Compound, System, Theory, Remark, Result
reaction Cu(iPr-amd)* → Cu* + iPr-amd* on Al/Cu-terminated η2-CuAl(001) (axes b < c < a), "iPr-amd: N,N'-diisopropylacetamidinate", rev-vdW-DF2, this method missed its lab check, "E_a from the adsorbed reactant 0.81 eV; apparent activation barrier, referenced to the gas-phase reactant -3.48 eV"
AlH(acac)* → AlH* + acac* on RuAl(110) (Al/Ru termination), acac: acetylacetonate, rev-vdW-DF2, this method missed its lab check; DFT didn't follow the whole path, E_a from the adsorbed reactant 1.51 eV
Ti(CH3)Cl3* → Ti(CH3)Cl2* + Cl* on the Al-terminated Al3Ti(110) surface, -, optB88-vdW//rev-vdW-DF2, the same calculation in rev-vdW-DF2 missed its lab check, "E_a from the adsorbed reactant 0.54 eV; apparent activation barrier, referenced to the gas-phase reactant -1.71 eV"
the reaction SiHCl3* → SiHCl2* + Cl* on Si-terminated tetragonal MoSi2(112) precovered with 3.6 (Cp) per nm², 1.65 nm² cell, optB88-vdW//rev-vdW-DF2, "the same calculation in rev-vdW-DF2 missed its lab check on clean surfaces' barriers; the barrier may be too high, as the path starts above the reactants' lowest state; the layer rearranges into a higher form than its reference, and a lower one may exist; the search may have missed a lower arrangement of the layer; DFT didn't follow the whole path", "E_a from the adsorbed reactant 1.77 eV; apparent activation barrier, referenced to the gas-phase reactant 1.28 eV"
the reaction Cu(cod)* → Cu(cyclo[CCH2CH2CHCHCH2CH2CH])* + H* on Al/Cu-terminated θ-CuAl2(101), "cod: 1,5-cyclooctadiene", optB88-vdW//rev-vdW-DF2, the same calculation in rev-vdW-DF2 missed its lab check, E_a from the adsorbed reactant 1.20 eV
reaction Ir(EtCp)(chd)* → Ir(EtCp)* + chd* on Ir(211) precovered with 7.7 CO per nm², "1.82 nm² cell, chd: 1,3-cyclohexadiene", r2SCAN+rVV10//rev-vdW-DF2, "the same calculation in rev-vdW-DF2 missed its lab check on clean surfaces' barriers; an adsorbate's ring lies on the surface, and has nearly left its metal; the barrier may be far too high, as the path may not begin at the reactant's lowest pose; the saddle has no imaginary mode on a rigid slab", E_a from the adsorbed reactant 1.71 eV
reaction Mo(CH2CHCH2)Cp(CO)2* → Mo(CH2CHCH2)Cp(CO)* + CO* on Mo(321) precovered with 10.8 O per nm², 1.67 nm² cell, optB88-vdW//rev-vdW-DF2, "the same calculation in rev-vdW-DF2 missed its lab check on clean surfaces' barriers; an adsorbed state may be short-lived; it may split as it lands; the barrier may be far too high, as the path may not begin at the reactant's lowest pose; the saddle has no imaginary mode on a rigid slab", E_a from the adsorbed reactant 1.70 eV
the reaction SiI2CH2CHCH2* → SiICH2CHCH2* + I* on Co/Si-terminated CoSi2(110), -, RPBE//rev-vdW-DF2, -, E_a from the adsorbed reactant 0.07 eV
elementary step *PF → *F + *P on the Al-terminated (10-11) surface of Ni2Al3, -, rev-vdW-DF2, this method missed its lab check, E_a from the adsorbed reactant 0.39 eV
Rh(Me-amd)(CO)2* → Rh(CH3NC(CH3)NCH2)(CO)2* + H* on Rh(111) with 11.4 Al nm⁻² preadsorbed, "1.57 nm² cell, Me-amd: N,N'-dimethylacetamidinate", r2SCAN+rVV10//rev-vdW-DF2, "the same calculation in rev-vdW-DF2 missed its lab check on clean surfaces' barriers; the surface itself rearranges; the layer rearranges into a higher form than its reference, and a lower one may exist; an adsorbed state may be short-lived; it may split as it lands; the layer has a lower arrangement that the search missed; the search may have missed a lower arrangement of the layer; the slab's lower magnetic state isn't used", E_a from the adsorbed reactant 1.04 eV
the reaction Al(N(CH3)2)2Cl* → Al(N(CH3)2)Cl* + N(CH3)2* on Al-terminated D023-ZrAl3(110), -, rev-vdW-DF2, this method missed its lab check, "E_a from the adsorbed reactant 0.68 eV; apparent activation barrier, referenced to the gas-phase reactant -2.33 eV"
the reaction CH2CC* → CH2* + C2* on Si/Ti-terminated Ti5Si3(0001), -, rev-vdW-DF2, this method missed its lab check; the program warned about an electronic state, E_a from the adsorbed reactant 1.02 eV
the reaction CH3N(C)CHCH(O)N(CH3)CH3* → CH3N(C)CHCH(O)N(CH2)CH3* + H* on Co(0001), -, RPBE//rev-vdW-DF2, -, E_a from the adsorbed reactant 1.19 eV
the reaction N2H4* → 2 NH2* on Ru(0001) precovered with 5.9 CH3 per nm², 1.02 nm² cell, r2SCAN+rVV10//rev-vdW-DF2, the same calculation in rev-vdW-DF2 missed its lab check on clean surfaces' barriers, "E_a from the adsorbed reactant 0.36 eV; transition-state energy relative to the separately adsorbed products 1.96 eV; change in transition-state energy from the clean surface, with both energies relative to the gas 0.47 eV"
the reaction Si2Cl6* → SiCl2SiCl3* + Cl* on Ni-terminated δ-Ni2Si(100) (axes b < a < c) precovered with 13.4 Si per nm², 1.05 nm² cell, optB88-vdW//rev-vdW-DF2, the same calculation in rev-vdW-DF2 missed its lab check on clean surfaces' barriers; the saddle is mainly another motion than the bond's breaking, "E_a from the adsorbed reactant 0.47 eV; apparent activation barrier, referenced to the gas-phase reactant -0.29 eV"
the reaction SiH2Cl2* → SiH2Cl* + Cl* on Si-terminated Mo3Si(110) precovered with 5.9 I per nm², 1.35 nm² cell, rev-vdW-DF2, "this method missed its lab check on clean surfaces' barriers; an adsorbed state may be short-lived; the saddle has no imaginary mode on a rigid slab; the layer rearranges into a higher form than its reference, and a lower one may exist; DFT didn't follow the whole path", E_a from the adsorbed reactant 1.85 eV
reaction NiCl* → Ni* + Cl* on Ni/Si-terminated NiSi(010) (axes b < a < c), -, optB88-vdW//rev-vdW-DF2, the same calculation in rev-vdW-DF2 missed its lab check; the saddle has no imaginary mode on a rigid slab; the saddle is mainly another motion than the bond's breaking, E_a from the adsorbed reactant 0.14 eV
reaction cyclo[CCHCHCHCH]* → CHCHCHCHC* on Si/Ti-terminated C54-TiSi2(131) (axes a < b < c), -, rev-vdW-DF2, this method missed its lab check, E_a from the adsorbed reactant 1.73 eV
surface dissociation step CH3CHCH3* + * → CH3CHCH2* + H* on N/Ti-terminated TiN(100), -, rev-vdW-DF2, this method missed its lab check, E_a from the adsorbed reactant 1.22 eV
the reaction Ir(CO)* → Ir* + CO* on Al/Ir-terminated IrAl(110) precovered with 6.8 Al(CH3) per nm², 1.02 nm² cell, r2SCAN+rVV10//rev-vdW-DF2, "the same calculation in rev-vdW-DF2 missed its lab check on clean surfaces' barriers; the barrier may be too high, as the path starts above the reactants' lowest state", "E_a from the adsorbed reactant 3.08 eV; change in transition-state energy from the clean surface, with both energies relative to the gas 0.04 eV"
fragmentation of surface-bound Mo(NH)(PF3)2 into surface-bound Mo(NH)(PF3) and PF3 on the (001) face of beta-Mo2N terminated by molybdenum and nitrogen, -, rev-vdW-DF2, "this method missed its lab check; only an estimate, as no saddle converged", E_a from the adsorbed reactant 0.46 eV
the reaction CH2C(OH)CHCO* → CH2C(O)CHCO* + H* on Pt(111), -, optB88-vdW//rev-vdW-DF2, the same calculation in rev-vdW-DF2 missed its lab check, "E_a from the adsorbed reactant 0.58 eV; apparent activation barrier, referenced to the gas-phase reactant -2.24 eV"
surface reaction cyclo[CH2CH2CH2CHCH]* -> cyclo[CH2CH2CHCHCH]* + H* on Si-terminated ZrSi2(021) (cell setting with c < a < b), -, rev-vdW-DF2, this method missed its lab check, "E_a from the adsorbed reactant 1.09 eV; apparent activation barrier, referenced to the gas-phase reactant -0.23 eV"
reaction NH* → H* + N* on Al/Co-terminated CoAl(110) precovered with 14.3 Al per nm², 0.91 nm² cell, RPBE//rev-vdW-DF2, -, "E_a from the adsorbed reactant 1.72 eV; change in transition-state energy from the clean surface, with both energies relative to the gas -0.54 eV"
reaction Sc(cyclo[C(CH2)CHCHCHCH])(MeCp)2* → Sc(MeCp)2* + cyclo[C(CH2)CHCHCHCH]* on Sc/Si-terminated ScSi(010) (axes c < a < b), -, RPBE//rev-vdW-DF2, "an adsorbate's ring lies on the surface, and has nearly left its metal", E_a from the adsorbed reactant 0.52 eV